{"formula": "ZnO", "sg": "F-43m", "case": "+3% biaxial strain in the (111) plane", "xc": "r²SCAN", "effective mass of electrons [m_e]": 0.17, "measured": "unstrained ZnO (hexagonal (C6v), P63mc): electron mass 0.28 m_e (single crystal)"}
{"formula": "monoclinic B2HfO5", "sg": "P2_1/c", "case": "+6.75% shear strain between [001] and [010]", "xc": "GGA-PBE", "remark": "doubtful", "effective mass of electrons [m_e]": 2.20}
{"formula": "Mg3SSeTe", "sg": "P3m1", "xc": "rev-vdW-DF2", "effective mass of electrons [m_e]": 0.21}
{"formula": "MgHf2O5", "sg": "Cmcm", "xc": "r²SCAN", "remark": "doubtful", "effective mass of electrons [m_e]": 0.51}
{"formula": "trigonal Ge2Y2Te5", "sg": "P-3m1", "case": "-1.5% uniaxial strain along [1-100], other dimensions held", "xc": "DFT-LDA", "effective mass of electrons [m_e]": 0.61}
{"formula": "rhombohedral WSnNa2O6", "sg": "R-3", "xc": "GGA-PBEsol", "effective mass of electrons [m_e]": 0.59}
{"formula": "In2GeSiO7", "sg": "Cm", "xc": "GGA-PBEsol", "effective mass of electrons [m_e]": 0.29}
{"formula": "rhombohedral Au3LiO2", "sg": "R-3m", "xc": "DFT-LDA", "effective mass of electrons [m_e]": 0.57}
{"formula": "hexagonal WSSe", "sg": "P-6m2", "case": "-3% biaxial strain in the (0001) plane, other dimensions held", "xc": "GFN1-xTB (tight binding)", "effective mass of electrons [m_e]": 0.49}
{"formula": "orthorhombic tridymite (SiO2)", "sg": "C2221", "xc": "revPBE+D3(BJ)", "effective mass of electrons [m_e]": 0.80, "measured": "SiO2 (amorphous): electron mass 0.5 m_e (film, tunnelling effective mass, thermally grown thin oxide, Fowler-Nordheim tunnelling)"}
{"formula": "RbAgS", "sg": "I4/mmm", "xc": "PW91", "effective mass of electrons [m_e]": 0.48}
{"formula": "tetragonal La2MgO4", "sg": "I4/mmm", "case": "+0.8% biaxial strain in the (001) plane", "xc": "GGA-PBE", "effective mass of electrons [m_e]": 0.64}
{"formula": "SnSi4C5", "sg": "P3m1", "case": "-1% uniaxial strain along [1-100]", "xc": "GFN1-xTB (tight binding)", "remark": "doubtful", "effective mass of electrons [m_e]": 0.68}
{"formula": "trigonal PbSbAsO6", "sg": "P312", "xc": "r²SCAN", "effective mass of electrons [m_e]": 0.38}
{"formula": "orthorhombic ordered Zr0.8Hf0.2O2", "sg": "Immm", "xc": "r²SCAN", "effective mass of electrons [m_e]": 0.90}
{"formula": "15R-SiC", "sg": "R3m", "case": "-0.75% biaxial strain in the (0001) plane", "xc": "GGA-PBEsol", "effective mass of electrons [m_e]": 0.35, "measured": "unstrained SiC (15R, R3m): electron mass 1 m_e"}
{"formula": "Sr2PbTiO6", "sg": "I4/m", "xc": "GGA-PBEsol", "effective mass of electrons [m_e]": 0.39}
{"formula": "orthorhombic HfSc2O5", "sg": "Cmc2_1", "case": "-1.2% uniaxial strain along [100]", "xc": "GGA-PBEsol", "effective mass of electrons [m_e]": 1.71}
{"formula": "tetragonal ordered Mg0.5Cd0.5PbO2", "sg": "P4mm", "xc": "r²SCAN", "effective mass of electrons [m_e]": 0.68}
{"formula": "GaScO3", "sg": "R3c", "case": "on the lattice of GaAlO3", "xc": "GGA-PBEsol", "effective mass of electrons [m_e]": 2.05}
{"formula": "orthorhombic PdNa2Br3Cl", "sg": "Amm2", "xc": "GGA-PBEsol", "effective mass of electrons [m_e]": 0.61}
{"formula": "cubic BaTiO3", "sg": "Pm-3m", "case": "+0.5% uniaxial strain along [110]", "xc": "PW91+U", "effective mass of electrons [m_e]": 0.67, "measured": "BaTiO3 (P4mm): electron mass 6.5 m_e (n-type)"}
{"formula": "monoclinic ordered GeSe0.5Te0.5", "sg": "Cm", "xc": "GGA-PBEsol", "remark": "doubtful", "effective mass of electrons [m_e]": 0.19}
{"formula": "rhombohedral ordered MgSn0.5Ge0.5O3", "sg": "R3", "xc": "r²SCAN", "effective mass of electrons [m_e]": 0.31}
{"formula": "triclinic ordered BeI1.25Br0.75", "sg": "P1", "case": "-1% biaxial strain in the (001) plane", "xc": "r²SCAN+D3(BJ)", "effective mass of electrons [m_e]": 0.87}
{"formula": "trigonal ordered Mg0.25Zn0.75O", "sg": "P3m1", "case": "+0.5% biaxial strain in the (11-20) plane", "xc": "GGA-PBEsol", "effective mass of electrons [m_e]": 0.19}
{"formula": "monoclinic ordered Ga1.5Al0.5O3", "sg": "Cm", "xc": "PBEsol+D3(BJ)", "effective mass of electrons [m_e]": 0.27}
{"formula": "rhombohedral CdB2ZrO6", "sg": "R-3", "case": "+2% biaxial strain in the (0001) plane", "xc": "GGA-PBEsol", "effective mass of electrons [m_e]": 0.58}
{"formula": "rhombohedral PbGe4Se3Te2", "sg": "R3m", "case": "+2.4% biaxial strain in the (0001) plane", "xc": "GGA-PBEsol", "remark": "doubtful", "effective mass of electrons [m_e]": 0.17}
{"formula": "BiSbSeTe2", "case": "sheet", "xc": "GGA-PBEsol", "effective mass of electrons [m_e]": 0.09}
{"formula": "rhombohedral ordered In0.8Al0.2P", "sg": "R3m", "case": "-2.4% biaxial strain in the (10-10) plane", "xc": "GGA-PBE", "effective mass of electrons [m_e]": 0.08}
{"formula": "orthorhombic ordered Rb0.5Li0.5Ge", "sg": "Imm2", "xc": "GGA-PBEsol", "effective mass of electrons [m_e]": 0.59}